Crystal	Symmetry	System	Theory	Remark	Smallest-magnitude principal value of the ²⁹Si hyperfine tensor [MHz]	²⁹Si principal hyperfine coupling constant (intermediate in magnitude) [MHz]	Largest-magnitude principal value of the ²⁹Si hyperfine tensor [MHz]
diamond cubic silicon	Fd-3m, #227	F_i-Se_Si pair, charge 0, spin 1/2, about Cs symmetry, nucleus: Si with 3 Si at 2.34 to 2.35 Å and 1 Se at 2.42 Å, with the most spin, mean of 2 alike	DFT-HSE06	probably depends on the cell's size; sensitive to the k-mesh; the isotropic part lacks core polarization	0.35	0.42	-19.0